Crystal & Symmetry & Case & Functional & Maximum first-shell Hf–neighbour separation r$_{max}$ [Å] & Relative change in the (100) interplanar spacing [%] \\
\hline
polar orthorhombic HfO$_{2}$ & Pca2$_{1}$, no. 29 & (100) plane strained biaxially by +1% & r2SCAN & 2.254 & -0.662 \\